First-principles data

According to SOGGA, Al2 As1 In2 N3 (Pm) (-1% isotropic strain within the (001) plane) has a computed energy band gap of 0.00 eV.